Ce2HfO6 (space group P-3m1), -3% uniaxial strain along [0001], other dimensions held by DFT-r2SCAN (remark: doubtful) => electron effective mass 4.02 m₀
Cd4 S3 Se1 (space group Pm, #6), shear strain of +3% between the [100] and [001] directions by DFT-HSE06 => electron effective mass 0.15 m₀
Mg2 Pb1 Se2 Sn1 Te2 (space group P3m1, #156), under biaxial strain of -2% in the (0001) plane by WC (remark: doubtful) => electron effective mass 0.39 m₀
Rb2PbHfSe4 (space group P2/m) by SCAN+rVV10 (remark: doubtful) => electron effective mass 0.56 m₀
beta-GaS (space group P6_3/mmc, #194), under uniaxial strain of -1.5% in the [11-20] direction by rev-vdW-DF2 => electron effective mass 0.40 m₀
Mg2PN3 (space group Cmc21), +1.2% biaxial strain in the (100) plane by DFT-r2SCAN => electron effective mass 0.39 m₀
Cd1 Mg2 S4 Zn1 (space group Cm, #8), at 3 GPa by DFT-PBEsol => electron effective mass 0.19 m₀
Al4 As5 In2 Sb1 (space group P3m1, #156), under biaxial strain of +1% in the (0001) plane by DFT-PBEsol => electron effective mass 0.07 m₀
Pb1 Te2 Zn1 (space group R3m, #160), under biaxial strain of -2% in the (0001) plane by r2SCAN+D3(BJ) => electron effective mass 0.34 m₀
Cu3 K2 P2 Rb1 (space group R-3m, #166), under uniaxial strain of +1.5% in the [11-20] direction by DFT-HSE06 (remark: doubtful) => electron effective mass 0.41 m₀
C14H10B2Cl4O4 (space group P-1, #2) by HSE06+D3(BJ) => electron effective mass 3.53 m₀
C4H16B5NO11 (space group P1), -1.5% biaxial strain in the (001) plane by HSE06+D3 => electron effective mass 0.72 m₀